Simulation summary

compound; space group; case; theory; remark; result
Nb; Im3̄m; interstitial silver (Agᵢ) diffusion; RPBE on r²SCAN geometries; not checked against measurements; solution energy at the highest saddle point, relative to bulk Ag 4.38 eV
corundum (Al₂O₃); -; gallium-on-aluminum substitution adjacent to a magnesium-on-aluminum substitution, charge 0, spin 1/2, about C1 symmetry, nucleus: O with 4 Al at 1.88 to 2.03 Å, 2.48 Å from the atom with the most spin; HSE06; -; "¹⁷O principal hyperfine coupling constant (smallest in magnitude) 5.77 MHz; principal component of A(¹⁷O) with the second-largest magnitude 5.87 MHz; largest-magnitude principal value of the ¹⁷O hyperfine tensor -70.9 MHz; core-polarization contribution to the ¹⁷O isotropic hyperfine coupling constant 21.3 MHz"